Relaxed structures from a DFT study of the aqueous cleavage of the Ge-O bond of GeH2(GeH3)-OH (a cluster model of germanium) by HF; 3 further explicit waters

They can include metastable forms and fragments. Learned potentials proposed many of the starting structures.

The reactants' complex (1 F, 2 Ge, 13 H and 4 O atoms, singlet), relaxed in B3LYP-D4 in a continuum of water:
20
pbc="F F F"
Ge 2.067 -0.983 -0.271
Ge 1.605 0.277 1.763
O -0.168 0.839 1.717
F -1.849 -0.835 1.748
O -1.382 0.5 -2.264
O -1.698 -1.788 -0.794
O -0.625 2.35 -0.428
H 1.331 -2.335 -0.234
H 1.599 -0.178 -1.495
H 3.583 -1.239 -0.378
H 2.41 1.583 1.899
H 1.644 -0.541 3.063
H -1.093 -0.084 1.744
H -1.766 -1.497 0.143
H -2.243 0.69 -2.667
H -0.896 1.706 -1.135
H -1.515 -0.341 -1.756
H -0.868 -2.288 -0.835
H 0.205 2.739 -0.746
H -0.341 1.428 0.924

The products' complex (1 F, 2 Ge, 13 H and 4 O atoms, singlet), relaxed in B3LYP-D4 in a continuum of water:
20
pbc="F F F"
Ge 0.706 -1.414 -1.457
Ge -1.408 -2.131 -0.487
O -1.358 0.255 0.51
F -1.563 -3.847 -1.18
O 1.91 2.226 0.824
O -0.155 2.224 -1
O 0.582 0.405 2.384
H 1.603 -0.782 -0.379
H 0.451 -0.382 -2.572
H 1.424 -2.636 -2.063
H -1.448 -2.478 1.008
H -2.713 -1.539 -1.039
H -2.221 0.453 0.906
H 0.13 1.799 -1.824
H 1.143 1.054 1.89
H 1.977 3.11 1.217
H -0.67 1.525 -0.528
H 1.214 2.305 0.125
H 1.101 -0.414 2.404
H -0.706 0.268 1.262

An intermediate (1 F, 2 Ge, 13 H and 4 O atoms, singlet), relaxed in B3LYP-D4 in a continuum of water:
20
pbc="F F F"
Ge 1.225 1.569 0.23
Ge -0.691 1.041 -1.173
O -2.027 1.439 0.824
F 0.251 0.551 -2.75
O 0.427 -2.287 0.606
O -1.276 -0.781 2.169
O 1.685 -1.549 -1.758
H 1.407 0.505 1.324
H 1 2.94 0.897
H 2.498 1.63 -0.637
H -1.439 -0.289 -1.039
H -1.506 2.194 -1.773
H -1.759 2.22 1.332
H 2.566 -1.206 -1.545
H -2.018 -1.37 2.376
H 0.844 -1.986 -0.238
H 0.061 -3.161 0.405
H -0.688 -1.309 1.573
H -1.792 0.656 1.392
H 1.232 -0.806 -2.213
